We ran PBEsol on In3Ga2Al3P7N (space group Cm, No. 8) and found that its energy of mixing from In3Ga2Al3P8 and In3Ga2Al3N8 in the Cm structure is 79.30 meV/atom.